Simulation summary

compound, space group, system, observed, theory, remark, result
VW₃S₅Se₃, "Pm, No. 6", "neutral vacancy on the Se sublattice (site 1 of 3), 24-atom cell, from the pure elements", -, r2SCAN+rVV10+SOC, doubtful: it includes the strain energy of another functional's geometry, formation energy E_f 3.13 eV
MgPd4Sn2, R-3m, "(0001) surface, 14.5 Å film", -, HSE06 hybrid DFT, doubtful: it includes the strain energy of another functional's geometry, γ_surf 0.62 J/m2
Ir4Co, R-3m, "(0001) surface, 10.8 Å film", -, PBEsol+DMFT, -, calculated energy gap 0.00 eV
BiPdYb(110), "F-43m, No. 216", 7.0 Å film, -, DFT (PBEsol), -, N(E) within ~0.2 eV of E_F 4.960 states/eV per atom
Al₄NiSc₂Ge₂(101), "I4/mmm, No. 139", 7.8 Å film, -, HSE06 hybrid DFT, doubtful, N(E) within ~0.2 eV of E_F 0.304 states/eV per atom
Ga₆PtCuPd₈Ce₄, "I-42m, No. 121", -, -, PET-OMat-S (machine-learned potential), -, V/N 19.0 Å³/atom
ordered GeSe₀.₅Te₀.₅, "Pmc2₁, No. 26", "2D sheet, 2 layers", -, GW (G0W0@r2SCAN), "doubtful: the cells may differ in a second way, such as a distortion that only some of them made, so their differences needn't come from the stated change", calculated energy gap 0.95 eV
MnSrCs₂Br₆(10-10), "P-3m1, No. 164", 20.0 Å film, -, WC, -, magnetization M 0.50 Bohr magnetons per atom
Ir₃W, "Pm-3m, No. 221", "Ta substituting for W, 1 in 8", -, WC, -, N(E) within ~0.4 eV of E_F 0.699 states/eV per atom
NbTa₂AsP₂(110), "Amm2, No. 38", 9.5 Å film, -, r2SCAN+D3(BJ)-ATM+SOC, -, N(E) within ~0.2 eV of E_F 0.405 states/eV per atom
pyrite-type SiN₂, -, "Co substituting for Si, 1 in 16", -, DFT (PBEsol), -, total spin magnetic moment of the cell 1 μ_B; largest single-site spin moment (m_max) 0.640 μ_B
Hf₅Sb₃, "Fmmm, No. 69", "neutral vacancy on the Hf sublattice (11-fold site), 32-atom cell", -, v2-sregTM, -, N(E) within ~0.4 eV of E_F 0.552 states/eV per atom
Al₄NiIr₂Ru, "P4mm, No. 99", -, -, r2SCAN meta-GGA, -, N(E) within ~0.4 eV of E_F 0.238 states/eV per atom
YSc2AlN4, Cmmm, "P substituting for N (next to 1 Al, 4 Sc and 1 Y), 1 in 16", -, r2SCAN meta-GGA, -, unit cell dimension a 6.405 Å; cell parameter along the b axis 9.240 Å; lattice parameter c 3.225 Å; average distance from the dopant site to its 6 nearest neighbors 2.453 Å; atomic volume change ΔΩ/Ω_0 4.533 %
wurtzite-stannite CdCu₂SiS₄, -, "Hf substituting for Cu, 1 in 8", -, Hartree-Fock, -, total spin magnetic moment of the cell 1 μ_B; largest single-site spin moment (m_max) 0.547 μ_B
Rb2LiCoCl6, P-3m1, "neutral H interstitial, 30-atom cell", -, r2SCAN meta-GGA, -, largest host-atom relaxation distance 0.516 Å
ordered Zr₀.₅Ti₁.₅N(010), "Amm2, No. 38", 13.9 Å film, -, DFT (PBEsol), -, work function φ 3.62 eV
Nb2WMo, -, "(110) film, about 9 Å thick, with Cr for the outermost Mo", -, DFT (PBEsol), -, average nearest-neighbor distance ⟨d_NN⟩ 2.643 Å; thickness t measured between outermost atomic centres 6.638 Å; nearest-neighbour distance from a substitution site to the rest of the slab 2.566 Å
Ca2ZnGa7, P-4m2, "neutral Ca vacancy, 30-atom cell", -, HSE06 hybrid DFT, -, N(E) within ~0.4 eV of E_F 0.231 states/eV per atom
Ta₅Se₂, -, "neutral vacancy on the Se sublattice in a sheet, 28-atom cell", -, r2SCAN meta-GGA, doubtful, work function φ 3.86 eV
V₃PO₇, -, "(11-20) thin film, about 8 Å thick (on the ordered crystal's own axes)", -, DFT (PBEsol), -, unit cell dimension a 5.157 Å; cell parameter along the b axis 6.482 Å; average nearest-neighbor distance ⟨d_NN⟩ 1.711 Å; thickness t measured between outermost atomic centres 7.066 Å
InSiS3, C2/m, "sheet, 2 layers", -, mTASK, -, CBM effective mass 0.67 m_e
W₃Ta₂(10-11), "R-3m, No. 166", 15.0 Å film, -, r2SCAN meta-GGA, -, average nearest-neighbor distance ⟨d_NN⟩ 2.705 Å; slab thickness between the outermost nuclei 14.06 Å; min. internuclear distance 2.637 Å
Pb₄O₂SBr₂, "C2/m, No. 12", "2D sheet, 2 layers", -, r2SCAN+rVV10, -, average nearest-neighbor distance ⟨d_NN⟩ 2.521 Å; thickness t measured between outermost atomic centres 13.29 Å; avg. interlayer spacing 7.191 Å
CuLi₅Sb₂S₈, "P1, No. 1", -, -, r2SCAN meta-GGA, doubtful, CBM effective mass 0.81 m_e
cubic ZnTe, -, "Ta substituting for Zn, 1 in 16", "undoped ZnTe (cubic, F-43m): band gap = 2.26 eV (300 K)", HSE06 hybrid DFT, -, calculated maximum bandgap in the neighbourhood of the Fermi energy 1.122 eV; calculated HOMO-LUMO gap 0.086 eV; total spin magnetic moment of the cell 3 μ_B; largest single-site spin moment (m_max) 1.690 μ_B
Al₂Ru₃Ta(110), "P4/mmm, No. 123", 8.7 Å film, -, HISS+SOC, -, calculated energy gap 0.00 eV
AlTi₃, "P6₃/mmc, No. 194", "Y substituting for Ti, 1 in 18", -, BEEF-vdW, -, substitution energy 1.26 eV
sinoite (Si₂N₂O), -, "In substituting for Si, 1 in 16", -, r2SCAN meta-GGA, -, unit cell dimension a 9.006 Å; cell parameter along the b axis 5.531 Å; lattice parameter c 4.910 Å; average distance from the dopant site to its 4 nearest neighbors 2.043 Å; atomic volume change ΔΩ/Ω_0 3.025 %
AgBiF4, I41md, "Sn substituting for Bi, 1 in 4", -, r2SCAN meta-GGA, -, unit cell dimension a 7.611 Å; lattice parameter c 7.411 Å; average distance from the dopant site to its 6 nearest neighbors 2.143 Å; atomic volume change ΔΩ/Ω_0 -2.273 %
AuRu₂Y₃(110), "P4/mmm, No. 123", 9.6 Å film, -, r2SCAN+D3(BJ)+SOC, -, N(E) within ~0.2 eV of E_F 0.738 states/eV per atom
VPbO₃Cl, "Pnma, No. 62", "neutral Pb self-interstitial, 48-atom cell, from the pure elements", -, r2SCAN meta-GGA, -, formation energy E_f 1.93 eV